{"formula": "α-cristobalite SiO2(101) with 4.9 single silanols per nm²", "case": "band of the rock of CH3 bonded to N (mixed with the antisymmetric N-C stretch of CH3 bonded to N; the 3rd highest in wavenumber of 3 such; 2 modes per cell) at the reacting site after the step Zr-O-H* + Hf(NMe2)4 → Zr-O-Hf(NMe2)3* + HNMe2 (earlier: ZrCl4 binds at O-H and loses Cl as HCl, then H2O replaces the grafted group's Cl with OH, releasing HCl (three times)), 1.6 nm² cell", "xc": "r2SCAN+rVV10", "remark": "such values missed their lab check in r2SCAN+rVV10; the product may have lower forms", "harmonic wavenumber (intensity-weighted mean) [cm-1]": 1070, "harmonic wavenumber with D in place of H [cm-1]": 827}
{"formula": "a-In-Ga-O (cation ratio In:Ga = 1:2)", "case": "13 O atoms (those within 4 Å of the defect) at interstitial H (charge -1; as H on metal; nearest metals Ga at 1.7 Å, In at 1.9 Å, Ga at 3.0 Å, Ga at 3.3 Å and In at 3.3 Å)", "xc": "DFT (r2SCAN)", "remark": "not checked against measurements; a learned potential made the glass; usually not the lowest form at this charge; without the cell's charged background, about 0.2 eV higher per unit of positive charge", "mean initial-state O 1s binding-energy shift (relative to the same atoms without the defect) [eV]": -0.20}
{"formula": "1L-GaS on polar 1L-CuGaP2Se6", "case": "polar layer strained into a √3×√3 on 1×1 coincidence cell at 30° rotation, its side without copper facing GaS and its dipole pointing the opposite way", "xc": "HSE06-D3(BJ) on r2SCAN+rVV10 geometries", "remark": "not checked against measurements", "electrostatic potential step (vacuum above minus below) [V]": -0.362}
{"formula": "otherwise Cl-covered Si(001)-2×1", "case": "reaction P(SiH3)3(g) → P(SiH3)2* + SiH3* (dissociative adsorption) at the two atoms of one dimer (bare Si and bare Si), 2.36 nm² cell", "xc": "r2SCAN+rVV10", "remark": "its k-points omit Γ, so the gap may be too wide", "highest occupied level of the slab (before the step, relative to vacuum) [eV]": -6.06, "lowest unoccupied level of the slab (before the step, relative to vacuum) [eV]": -4.90}
{"formula": "reaction Si2H6* → 2 SiH3* on Si-terminated IrSi(011) (axes b < a < c) precovered with 2.5 CH2CHCH2 per nm²", "case": "lateral cell area: 1.57 nm²", "xc": "harmonic transition-state theory on RPBE//rev-vdW-DF2", "remark": "the path may rise further; any barrier to entering the layer is left out; only an estimate, as no saddle converged", "log10 of the reaction probability per collision from the gas (300 °C, if the layer doesn't block it)": -16.4}
{"formula": "bare Ru(0001)", "case": "band of the C-H stretch of CH3 bonded to Ru and Si (the higher in wavenumber of 2 such; 2 modes per cell) at the reacting site after the step SiHMe3 → SiMe3* + H*, 1.0 nm² cell", "xc": "DFT-PBEsol", "remark": "not checked against measurements; the product may have lower forms", "infrared intensity (per cell, field normal to the surface) [km/mol]": 2.3}
{"formula": "a-InGaZnO (In:Ga:Zn = 2:2:1)", "case": "O atom (neighbours Ga at 1.86 Å (which has 4 O), Ga at 1.90 Å (5 O), In at 2.14 Å (6 O)), defect-free, melt-quenched sample 6, broadened by 1 eV, energy scale aligned to the experimental peak of ZnO", "xc": "LAK with a full core hole on r2SCAN geometries", "remark": "not checked against measurements; a learned potential made the glass", "peak cross-section of the O K-edge absorption (1st of 3 peaks) [Mb]": 1.06, "peak cross-section of the O K-edge absorption (2nd of 3 peaks) [Mb]": 0.82, "peak cross-section of the O K-edge absorption (3rd of 3 peaks) [Mb]": 0.39}
{"formula": "reaction Pt(CH3)3(Cp)* + H* → Pt(CH3)2(Cp)* + CH4* on Pt(111)", "xc": "harmonic transition-state theory on r2SCAN+rVV10//rev-vdW-DF2", "remark": "the same calculation in rev-vdW-DF2 missed its lab check on barriers", "log10 of the forward rate constant in s⁻¹ (200 °C, per site at unit coverages)": -3.3, "log10 of the forward rate constant in s⁻¹ (300 °C, per site at unit coverages)": -0.4, "log10 of the forward rate constant in s⁻¹ (400 °C, per site at unit coverages)": 1.6}